At the DFT-r2SCAN level, Ni3Cu4Zn2 intermetallic (space group C2/m) shows an elastic constant C46 of 2.1 GPa.
At the DFT-r2SCAN level, RaSr3Ti4O12 (space group P4/mmm) shows a distance between the nearest titanium and oxygen atoms of 1.93 angstrom, a distance between the nearest strontium and oxygen atoms of 2.74 angstrom and a distance between the nearest radium and oxygen atoms of 2.79 angstrom.
At the DFT-r2SCAN level, CaMg4Sn2 intermetallic (space group P42/mnm) shows an interband imaginary permittivity ε″ at 0.5 eV of 38, an interband imaginary permittivity ε″ at 0.75 eV of 31, an interband imaginary permittivity ε″ at 1 eV of 24, an interband imaginary permittivity ε″ at 1.25 eV of 24, an interband imaginary permittivity ε″ at 1.5 eV of 27 and an interband imaginary permittivity ε″ at 2 eV of 28.
According to DFT-r2SCAN, Sc5Pt2As (space group I4/mcm) has an occupation n_4p per As atom of 4.1 and an occupied As 4p band center relative to the Fermi level of -3.48 eV.
According to DFT-r2SCAN, chromium rhodium oxide (CrRh2O6) (space group P42/mnm) has an elastic constant C11 of 296 GPa, an elastic constant C12 of 241 GPa, an elastic constant C13 of 179 GPa, an elastic constant C33 of 508 GPa, an elastic constant C44 of 123 GPa and an elastic constant C66 of 235 GPa.
According to r2SCAN+U, erythrosiderite (K2FeCl5·H2O) has a distance between the nearest oxygen and hydrogen atoms of 0.98 angstrom, a distance between the nearest iron and oxygen atoms of 2.06 angstrom, a distance between the nearest hydrogen and chlorine atoms of 2.13 angstrom, a distance between the nearest iron and chlorine atoms of 2.35 angstrom and a distance between the nearest potassium and chlorine atoms of 3.25 angstrom.
At the DFT-r2SCAN level, yttrium indium carbide (Y9In3C2) (space group P-3m1) shows an elastic constant C11 of 138 GPa, an elastic constant C12 of 31.6 GPa, an elastic constant C13 of 29.6 GPa, an elastic constant C33 of 140 GPa, an elastic constant C44 of 49.0 GPa and an elastic constant C14 of -4.1 GPa.
At the DFT-r2SCAN level, LaTiIr intermetallic (space group P4/nmm) shows an interband imaginary permittivity ε″ at 0.5 eV of 46, an interband imaginary permittivity ε″ at 0.75 eV of 21, an interband imaginary permittivity ε″ at 1 eV of 21, an interband imaginary permittivity ε″ at 1.25 eV of 24, an interband imaginary permittivity ε″ at 1.5 eV of 23 and an interband imaginary permittivity ε″ at 2 eV of 14.